Simulation summary

Task: estimate the r²SCAN+rVV10 result for Mn2NiBe in P4/mmm.
Answer: volume 11.2 Å³ per atom